DFT results

crystal & space group & system & method & remark & CBM effective mass [m₀] \\
\hline
cubic F12O8PbSnZr6 & F-43m, cubic & - & DFT (PBEsol) & - & 1.02 \\
W2S3Se & Cm & - & DFT-LDA & doubtful & 0.50 \\
BiSb3Te6 & Pm & sheet, 2 layers & DFT-LDA & - & 0.08 \\
monoclinic MgO6Sn5 & Pm, monoclinic & - & revTPSS & - & 0.38 \\
GaBP2 & P3m1 & - & SCAN & - & 0.32 \\
trigonal SSeZr & P3m1, trigonal & two-dimensional crystal, 1 monolayer & PBE+D3(BJ) & - & 0.41 \\
AuBr & P42/ncm & sheet, 1 layer & DFT-LDA & doubtful & 3.41 \\
monoclinic Ag2O3SSiZn & Pc, monoclinic & - & DFT (r2SCAN) & - & 0.27 \\
rhombohedral Pb8SSe3Te4 & R-3m, rhombohedral & - & r2SCAN+rVV10 & - & 0.15 \\
rhombohedral Cl2LaN2Nb & R3m, rhombohedral & - & optB88-vdW & - & 1.64 \\
rhombohedral GaInSeTe & R3m, rhombohedral & - & r2SCAN+D3(BJ) & - & 0.12 \\
orthorhombic Cl5Cs2IPbSn & Pmmm, orthorhombic & - & DFT (PBEsol) & - & 0.25 \\
rhombohedral Sb2Se2Te & R-3m, rhombohedral & two-dimensional crystal, 1 monolayer & WC & - & 0.10 \\
monoclinic As8GeK4Na4Si3 & C2, monoclinic & - & DFT (PBEsol) & doubtful & 0.92 \\
monoclinic AlInN8Sc6 & Pm, monoclinic & - & DFT-LDA & doubtful & 0.34 \\
tetragonal CdHgMgTe4Zn & I-4, tetragonal & - & DFT-LDA & - & 0.07 \\
CdI2-type Se2Sn & - & two-dimensional crystal, 5 monolayers & DFT-LDA & - & 0.31 \\
orthorhombic MoTe4W & Pmma, orthorhombic & two-dimensional crystal, 1 monolayer & vdW-DF2 & - & 0.49 \\
In6Se5S & Cm & - & PBE+D3(BJ) & - & 0.20 \\
SiSSe & P3m1 & - & PBEsol+D3(BJ) & - & 0.33 \\
3R-MoSSe & R3m & sheet, 2 layers & PBE+D3(BJ) & doubtful & 0.56 \\
Sn3S4Se2 & Cm & - & PBE+D3(BJ) & doubtful & 0.33 \\
tetragonal CaH4Mg & I4_1md, tetragonal & - & DFT (PBEsol) & doubtful & 0.60 \\
rhombohedral Li4NbO12Ta3 & R3, rhombohedral & - & optB88-vdW & doubtful & 1.30 \\
HfZrBr4Cl4 & P2 & - & rVV10 & doubtful & 4.07 \\
monoclinic GeSSeSn & Pm, monoclinic & two-dimensional crystal, 4 monolayers & optB86b-vdW & doubtful & 0.32 \\
YScAl2N4 & R-3m & - & DFT (PBEsol) & - & 0.32 \\
hexagonal AgGeLa3S7 & P6_3, hexagonal & - & SCAN & - & 0.98 \\
tetragonal Ag4Na4SSe2Te & I4mm, tetragonal & - & DFT (PBE) & doubtful: the gap is so narrow that the bands may be inverted & 0.07 \\
trigonal Ge2S5Sc2 & P-3m1, trigonal & two-dimensional crystal, 1 monolayer & rev-vdW-DF2 & - & 0.27 \\
Al3InP2As2 & Fmm2 & - & PBE+D4 & - & 0.32 \\
monoclinic Al2CdS4 & C2, monoclinic & - & WC & - & 0.27 \\